- Au2AgCu2Zn2 [No. 12]: PBEsol+SOC density of states N(E) averaged over approximately E_F ± 0.2 eV 0.286 states/eV per atom
- CaIn2Sb [No. 123]: r²SCAN+rVV10+SOC density of states N(E) averaged over approximately E_F ± 0.2 eV 0.394 states/eV per atom
- CaCuO2 [Cmmm], at 12 GPa: DFT-r2SCAN density of states N(E) averaged over approximately E_F ± 0.2 eV 0.261 states/eV per atom
- Zr2TiCN2 [P3m1], +2.4% shear strain between [0001] and [1-100]: MGGAC density of states N(E) averaged over approximately E_F ± 0.2 eV 0.311 states/eV per atom
- body-centered cubic Sr, under biaxial strain of -0.75% in the (111) plane: DFT-PBEsol density of states N(E) averaged over approximately E_F ± 0.2 eV 1.110 states/eV per atom, Fermi velocity averaged over the Fermi surface 2.907 10⁵ m/s, strain-induced change in total energy 1.217 meV per atom, mean biaxial stress (tension positive) -0.269 GPa
- PbSiCSn [No. 25]: TPSS (remark: doubtful) density of states N(E) averaged over approximately E_F ± 0.2 eV 0.337 states/eV per atom
- TiCo5Pt4 [No. 123]: TM density of states N(E) averaged over approximately E_F ± 0.2 eV 0.967 states/eV per atom, spin polarization near the Fermi level -64.21 %, maximum local spin moment 1.961 μB
- PdV2Te6 [No. 12]: r²SCAN+D3(BJ) density of states N(E) averaged over approximately E_F ± 0.2 eV 0.637 states/eV per atom
- Ca2Ir4InGe3 [No. 115]: HSEsol density of states N(E) averaged over approximately E_F ± 0.2 eV 0.330 states/eV per atom
- Re2GaC [No. 194], at 10 GPa: SCAN density of states N(E) averaged over approximately E_F ± 0.2 eV 0.712 states/eV per atom
- TiFeGe [No. 194]: MGGAC density of states N(E) averaged over approximately E_F ± 0.2 eV 0.671 states/eV per atom
- Ta4VTi5 [No. 123], fixed Ta4VMn5 cell: DFT-PBEsol density of states N(E) averaged over approximately E_F ± 0.2 eV 1.476 states/eV per atom
- Ta2WMoN4 [No. 156], at 4 GPa: DFT (LDA) density of states N(E) averaged over approximately E_F ± 0.2 eV 0.289 states/eV per atom
- BaNbB4 [No. 191]: DFT-r2SCAN density of states N(E) averaged over approximately E_F ± 0.2 eV 0.298 states/eV per atom, shear modulus (VRH average) 151.1 GPa, Hill Young's modulus E_H 348.4 GPa, stiffness matrix element C11 427.6 GPa, stiffness matrix element C12 65.32 GPa, stiffness matrix element C13 55.95 GPa
- CaCuZn2Se4 [I-42m], -1.2% uniaxial strain along [110]: DFT-r2SCAN (remark: doubtful: the average over energy may be far from the value at the Fermi level itself, and can even change the other way) density of states N(E) averaged over approximately E_F ± 0.2 eV 0.958 states/eV per atom
- Cu5Al4 [I4/mmm], -3% uniaxial strain along [100]: DFT (LDA) density of states N(E) averaged over approximately E_F ± 0.2 eV 0.314 states/eV per atom
- Co2NiSn [P4/mmm], on the lattice of Pd2NiSn: optB86b-vdW density of states N(E) averaged over approximately E_F ± 0.2 eV 1.755 states/eV per atom, Fermi velocity averaged over the Fermi surface 1.309 10⁵ m/s, spin polarization near the Fermi level -76.17 %, maximum local spin moment 1.185 μB
- Rh6Pt [C2/m], -0.8% uniaxial strain along [010]: DFT-HSE06 density of states N(E) averaged over approximately E_F ± 0.2 eV 0.891 states/eV per atom, strain-induced change in total energy 0.927 meV per atom, longitudinal stress in uniaxial tension (+) or compression (−) -2.685 GPa
- W4Ru5Ag [No. 12]: DFT-PBEsol density of states N(E) averaged over approximately E_F ± 0.2 eV 0.629 states/eV per atom, shear modulus (VRH average) 142.0 GPa, Hill Young's modulus E_H 367.9 GPa, VRH Poisson's ratio 0.296, isotropic aggregate V_P 5.638 km s⁻¹, polycrystalline shear wave velocity 3.036 km s⁻¹
- Mn2V3Pt2Ni3 [No. 123]: DFT-r2SCAN (remark: doubtful) density of states N(E) averaged over approximately E_F ± 0.2 eV 0.640 states/eV per atom, spin polarization near the Fermi level -2.56 %, shear modulus (VRH average) 82.09 GPa, Hill Young's modulus E_H 213.4 GPa, stiffness matrix element C11 316.0 GPa, stiffness matrix element C12 35.51 GPa
- Hf3Zr3CoBi2 [No. 189]: WC density of states N(E) averaged over approximately E_F ± 0.2 eV 0.785 states/eV per atom
- VWB4 [Pmmm], +1% uniaxial strain along [100]: DFT-r2SCAN density of states N(E) averaged over approximately E_F ± 0.2 eV 0.417 states/eV per atom, strain-induced change in total energy 1.372 meV per atom, longitudinal stress in uniaxial tension (+) or compression (−) 5.487 GPa
- TaNbWRu3 [No. 99]: revTPSS density of states N(E) averaged over approximately E_F ± 0.2 eV 0.897 states/eV per atom
- RhCo2Cu2Al [No. 44]: r²SCAN+rVV10 (remark: doubtful: the average over energy may be far from the value at the Fermi level itself, and can even change the other way) density of states N(E) averaged over approximately E_F ± 0.2 eV 0.697 states/eV per atom